{"compound": "Be2ZnTe3", "space_group": "Cc, #9", "system": "start: r²SCAN", "method": "GW (G₀W₀@r2SCAN)", "theoretical band gap [eV]": 3.19}
{"compound": "V5TiC3", "space_group": "C2/m, #12", "method": "r2SCAN", "density [g/cm³]": 5.51, "energy above competing phases [meV/atom]": 66, "cohesive energy [eV/atom]": 6.20, "states at Fermi level [per eV per atom]": 0.56}
{"compound": "CrSnS3", "space_group": "R-3", "method": "r2SCAN+rVV10", "energy of formation [eV/atom]": -0.73}
{"compound": "CdMg4Te5", "space_group": "I-4, #82", "method": "r2SCAN", "electronic permittivity by r2SCAN": 5.35}
{"compound": "Zr3YN4", "space_group": "Pm-3m, #221", "system": "Be in an interstitial position", "method": "r2SCAN", "binding energy of one added Be atom [eV]": -4.66, "volume that one added Be atom takes up [Å³]": 9.0, "change of the cell's net moment with one Be atom added [μB]": 0.00}
{"compound": "La8Sc7InO24", "space_group": "P-1", "method": "HSE06", "theoretical band gap with spin-orbit coupling [eV]": 5.94, "density [g/cm³]": 5.99, "energy above competing phases [meV/atom]": 1}
{"compound": "CoZr2Sc(012)", "space_group": "Pnma, #62", "system": "no spin", "method": "r2SCAN", "work function [eV]": 3.55}
{"compound": "beta-TaON", "space_group": "P21/c", "system": "interstitial F", "method": "the study of a defect (r2SCAN, against HSE06's band edges)", "defect's formation energy in mid-gap, under the growth that favours it [eV]": 3.60, "interstitial's formation energy in mid-gap, from its element [eV]": -0.26}
{"compound": "FeMo4Ta5", "space_group": "P4/mmm, #123", "method": "r2SCAN", "volume [Å³/atom]": 16.2}
{"compound": "Sc5Te3", "space_group": "P63/mcm", "method": "r2SCAN", "shear modulus [GPa]": 31, "Young's modulus [GPa]": 81}
{"compound": "HoTe3", "space_group": "Cmcm", "method": "r2SCAN+rVV10", "resistivity times mean free path [10⁻¹⁶ Ω m²]": 20.5, "resistivity times mean free path, along the best axis [10⁻¹⁶ Ω m²]": 13.3, "spin polarisation of the current, negative for the minority spin [%]": 0.00}
{"compound": "CuNi2Y2(011)", "space_group": "Immm, #71", "system": "no spin", "method": "PBEsol", "surface energy [J/m2]": 1.43}